First-principles data

formula & case & method & remark & result \\
\hline
gas-phase ligand-exchange reaction SiCl3CH2CH3 + Zn(C2H5)2 → SiCl2(CH2CH3)2 + Zn(C2H5)Cl & - & transition-state theory with Eckart tunneling on ωB97M-V//ωB97X-D3(BJ) & not checked against measurements & log10 of the per-collision reaction probability at 100 °C in the high-pressure limit -20.2; log10 of the per-collision reaction probability at 200 °C in the high-pressure limit -17.4; log10 of the per-collision reaction probability at 300 °C in the high-pressure limit -15.6; log10 of the per-collision reaction probability at 400 °C in the high-pressure limit -14.3 \\
polar orthorhombic (Pca21) HfO2 with Y on 6.25% of the cation sites and Nb on 6.25% of the cation sites & (001) film at -2% biaxial strain, one quasi-random Hf28Y2Nb2O64 cell, uniform polarization reversal through the tetragonal structure & GGA-PBEsol & not checked against measurements & energy barrier for polarization reversal 63.6 meV per formula unit; E_reversed − E_initial (dopants fixed in place) -3.5 meV per formula unit; Ps along c (ΔP/2) 60.1 μC/cm2 \\
amorphous Ta2O5 with 4.7 OH per nm² & C atom (in C2H5Al; bonded to 3 H and C) of the adsorbed product of the step O-H* + O-AlEt2* → (O)2AlEt* + C2H6 (earlier: AlEt3 monomer binds at O-H and loses Et as C2H6), coverage 0.79 per nm² & r2SCAN on r2SCAN+rVV10 geometries & one small patch, and a learned potential made the glass; the surface is metastable, as it has a lower form; the product may have lower forms & ground-state q_Bader(C) -0.03 e; atoms-in-molecules (AIM) charge on C with the core vacancy present and its charge counted -1.09 e; gain in QTAIM electron population of the adsorbate due to the core hole (exaggerates the charge transfer) 0.09 \\
a-GaZnO (Ga:Zn = 1:1) & O atom (bonded to 2 Ga and 1 Zn; 3.28 Å from the defect) at an O vacancy holding one H (charge +1; as H on metal; the missing O was bonded to 1 Ga and 3 Zn; nearest metals Zn at 1.7 Å, Zn at 2.0 Å, Ga at 2.1 Å, Zn at 2.9 Å and Ga at 3.4 Å) & r²SCAN & such values missed their lab check; a learned potential made the glass; the sign means little, as η is near 1 & nuclear quadrupole coupling constant C_Q of ¹⁷O 4.51 MHz; asymmetry parameter η of the electric field gradient tensor 0.96 \\